Computed values

At the PBEsol level, CaHfPt₂ (P4/mmm) (keeping the CaHfNi₂ lattice) shows a resistivity at 300 K of 12.4 μΩ cm. At the PBEsol level, TaPtCu (P-6m2) (remark: doubtful) shows a resistivity at 300 K of 20.5 μΩ cm. According to r2SCAN, Ir₃Au (Cmmm) (keeping the Pt₃Au lattice) has a resistivity at 300 K of 32.3 μΩ cm. At the r2SCAN level, TiNbMoAl (P4mm) shows a resistivity at 300 K of 30.2 μΩ cm. According to PBEsol, Rh₂PdAl₃ (P4/mmm) has a resistivity at 300 K of 9.9 μΩ cm. According to r2SCAN, Zr₄C₃N (P4/mmm) has a resistivity at 300 K of 18.5 μΩ cm. At the PBEsol level, Mg₂Y₃Zn (P-3m1) shows a resistivity at 300 K of 75.5 μΩ cm. According to PBEsol, Ba₂Al₃Ag (R-3m) has a resistivity at 300 K of 40.8 μΩ cm.